At the PBEsol on r2SCAN geometries level, Mo-site Y in MoP (P6̄m2) (remark: not checked against measurements) shows a solution energy (against bulk Y and bulk Mo) of 0.59 eV. According to r2SCAN on rescaled RPBE geometries, the F–vacancy complex in Co (P6₃/mmc) (ferromagnetic, F with 9 Co neighbors, vacancy formation included, F referenced to gas-phase F₂) (remark: not checked against measurements; this functional tends to overestimate metals' moments) has a solution energy (without zero-point energy) of 0.03 eV and a solution energy (with zero-point energy from RPBE) of 0.03 eV.